Q: What does RPBE-D3//r2SCAN+rVV10 give for F₂ on Si₀.₅Ge₀.₅(100) where every dimer has OH on its Si atom and H on its Ge atom, these alternating sides along the row (coverage 0.82 per nm², reacted: split into 2 × F (on Si), 1 F-F bond opened) (remark: not checked against measurements; one random arrangement of the alloy)?
A: The reactive adsorption energy from the gas (negative if exothermic) is -7.26 eV.